{"formula": "Co2Ni3Cu", "sg": "P-3m1, no. 164", "case": "(0001) surface plane, d_slab = 18.2 Å", "xc": "r2SCAN+rVV10", "remark": "doubtful: it includes the strain energy of another functional's geometry", "γ_surf [J/m^2]": 2.24}
{"formula": "Sn2SSe2Te", "sg": "Imm2, no. 44", "case": "(110) surface plane, d_slab = 5.4 Å", "xc": "DFT-HSE06", "ionization potential [eV]": 4.87}
{"formula": "In5NP2As2", "sg": "Cm", "case": "(010) surface, 6.1 Å film", "xc": "DFT-r2SCAN", "ionization potential [eV]": 5.35}
{"formula": "LaPt4Ni", "sg": "P6/mmm, no. 191", "xc": "LAK", "remark": "doubtful: it includes the strain energy of another functional's geometry", "formation energy from the elements [eV/atom]": -0.78}
{"formula": "SrMg2Ti2O7", "sg": "Imm2", "case": "neutral O vacancy (next to 1 Mg and 2 Ti), 24-atom cell, from the pure elements", "xc": "r2SCAN+D3(BJ)", "ΔEf [eV]": 6.15}
{"formula": "TiVCoAl", "sg": "F-43m, no. 216", "case": "(110) surface plane, d_slab = 6.3 Å", "xc": "DFT-r2SCAN", "remark": "doubtful", "largest local magnetic moment (spin contribution) [Bohr magnetons]": 2.333}
{"formula": "CaC2N2S2", "sg": "C2/c, no. 15", "case": "Y_Ca defect, x_Y = 12.5%", "xc": "DFT-PBEsol", "remark": "doubtful", "net μ_spin per cell [Bohr magnetons]": 0.250, "largest local magnetic moment (spin contribution) [Bohr magnetons]": 0.038}
{"formula": "TaGe", "sg": "P2_13, no. 198", "case": "Si_Ge defect, substituted fraction x = 1/16", "xc": "DFT-r2SCAN", "electronic DOS in a window of about ±0.4 eV centered on the Fermi energy [states/eV per atom]": 0.334}
{"formula": "Hf3Co2NiSi3", "sg": "P3m1, no. 156", "case": "(11-20) surface plane, d_slab = 3.9 Å", "xc": "DFT-r2SCAN", "electronic DOS in a window of about ±0.2 eV centered on the Fermi energy [states/eV per atom]": 0.636}
{"formula": "VWRhPt", "sg": "Pmmm, no. 47", "case": "Cu_Pt defect, substituted fraction x = 1/8", "xc": "rVV10", "remark": "doubtful: it includes the strain energy of another functional's geometry", "energy of substitution [eV]": 1.42}
{"formula": "Ti4ZnGe7", "sg": "I-4m2, no. 119", "case": "neutral Ge_Ti defect (10-fold site), 48-atom supercell, elemental reference states", "xc": "PET-OMat-S (machine-learned potential)", "ΔEf [eV]": 3.31}
{"formula": "Zr2RuOsFe2Sn2", "sg": "P-42m, no. 111", "xc": "PET-OMat-S (machine-learned potential)", "polycrystalline shear wave velocity [km s⁻¹]": 2.970, "θD^el [K]": 388.9}
{"formula": "Pb2Sn4S3Se3", "sg": "P2/m, no. 10", "case": "(110) surface plane, d_slab = 7.2 Å", "xc": "DFT (LDA)", "electron affinity (EA) [eV]": 4.66}
{"formula": "Ag6ZnGa", "sg": "P4/mmm, no. 123", "case": "Ge_Ga defect, substituted fraction x = 1/4", "xc": "DFT (LDA)", "remark": "doubtful: it includes the strain energy of another functional's geometry", "energy of substitution [eV]": 0.61}
{"formula": "SrGeOSe2", "sg": "P2_12_12_1, no. 19", "xc": "SevenNet-l3i5+D3(BJ) (machine-learned potential)", "cell volume per atom [Å3/atom]": 23.8}
{"formula": "HfSn3S4Se4", "sg": "P3m1", "case": "neutral S vacancy (site 1 of 4), 36-atom cell", "xc": "DD-PBE0", "remark": "doubtful", "computed maximum bandgap in the neighbourhood of the Fermi energy [eV]": 0.275, "net μ_spin per cell [Bohr magnetons]": 0.498, "largest local magnetic moment (spin contribution) [Bohr magnetons]": 0.018}
{"formula": "Li2InGaSe4", "sg": "I-4, no. 82", "case": "Pb_Ga defect, substituted fraction x = 1/5", "xc": "DFT-r2SCAN", "energy of substitution [eV]": 1.60}
{"formula": "Ru3Rh2CoAl6", "sg": "Immm, no. 71", "xc": "DFT-PBEsol", "lowest Γ-point phonon frequency excluding acoustic modes (imaginary reported as negative) [cm⁻¹]": 138.0}
{"formula": "Pd8InSn2", "sg": "Immm, no. 71", "case": "(001) surface plane, d_slab = 18.2 Å", "xc": "N12", "remark": "doubtful", "electronic DOS in a window of about ±0.2 eV centered on the Fermi energy [states/eV per atom]": 0.348}
{"formula": "Pd3NiSe6", "sg": "R3, no. 146", "case": "neutral Va_Se defect (site 1 of 2), 30-atom supercell, elemental reference states", "xc": "MACE-MPA-0 (machine-learned potential)", "ΔEf [eV]": 0.98}
{"formula": "Ca2Pt3PdZn4", "sg": "P-4m2", "xc": "DFT-r2SCAN", "a [Å]": 4.171, "cell length c [Å]": 10.58}
{"formula": "Ge3C", "sg": "Imm2, no. 44", "case": "(100) surface plane, d_slab = 9.3 Å", "xc": "DFT-HSE06", "remark": "doubtful: it includes the strain energy of another functional's geometry", "γ_surf [J/m^2]": -0.04}
{"formula": "Zr2Nb", "sg": "P4/nmm, no. 129", "case": "(100) surface plane, d_slab = 8.3 Å", "xc": "r2SCAN+SOC", "computed electronic band gap [eV]": 0.00}
{"formula": "Ba3Sn8Bi", "sg": "P3m1", "case": "Pb substituting for Sn (next to 6 Sn), 12.5% Pb", "xc": "TM", "electronic DOS in a window of about ±0.4 eV centered on the Fermi energy [states/eV per atom]": 0.504}